{"formula": "N(CH3)3 transfer from adsorbed AlH3(N(CH3)3) to the Al-terminated RuAl(100) surface (leaving adsorbed AlH3)", "xc": "optB88-vdW//rev-vdW-DF2", "remark": "the same calculation in rev-vdW-DF2 missed its lab check", "energy barrier for the surface reaction from the adsorbed initial state [eV]": 0.74, "apparent activation energy relative to the gas-phase reactant [eV]": -1.33}